First-principles data

ScTi15N8 (space group Imm2), compare: mixture by LDA against the same mixture relaxed again -> LDA energy relative to the mixture of competing phases 13 meV per atom
SrZn4O5 (space group P63mc) by r2SCAN -> density 5.34 g/cm³, decomposition energy (negative if stable) 159 meV per atom, cohesive energy of the solid 3.94 eV per atom
Sr3Cu4Ge4 (space group Immm) by r2SCAN -> volume per atom 20.2 Å^3/atom
Nb4Re (space group R-3m), (10-10) surface by r2SCAN -> surface formation energy 2.87 J/m2
ZnGa2SnN4 (space group I-42m) by r2SCAN -> G 88 GPa, E 226 GPa
orthorhombic Co1 Er1 Ga1 (space group Pnma, no. 62) by r2SCAN (remark: 4f levels left out) -> computed bandgap energy 0.00 eV
monoclinic Ag1 Ga1 S1 Se1 (space group Cc, no. 9) by r²SCANh -> magnetic moment 0.00 μB per atom
chalcopyrite zinc silicon diphosphide (space group I-42d, no. 122) by DD-r²SCANH with spin-orbit coupling -> DD-r2SCANH minimum direct gap minus fundamental gap 0.00 eV
rhombohedral Cu1 F6 Ir1 (space group R-3, no. 148) by r²SCAN+rVV10 -> magnetic moment 0.25 μB per atom
YbMo6S8 (space group R-3) by r2SCAN (remark: the magnetic order is undecided) -> magnetic moment 0.04 μB per atom
K3IrO4 (space group I4/mmm), neutral O vacancy, O-rich by r2SCAN -> E_form 1.62 eV
Zr4AlC2 (space group Cmcm), interstitial S by r2SCAN -> binding energy for single-S insertion 0.25 eV, effective volume of one added sulfur atom 13.6 Å^3, change in the cell's net magnetic moment due to a single sulfur interstitial 0.00 μB
Mo3Al2N (space group P4132) by r2SCAN -> volume per atom 13.2 Å^3/atom
AcSb (space group Fm-3m) by r²SCAN+rVV10 -> B_0 54 GPa
trigonal ordered CdTe0.8Se0.2 (space group P3m1, no. 156), boron interstitial (B(i)) by r²SCAN+rVV10 -> change in the cell's net magnetic moment due to a single boron interstitial 0.00 μB
rhombohedral As1 O6 Y3 (space group R-3, no. 148) by r2SCAN -> magnetic moment 0.00 μB per atom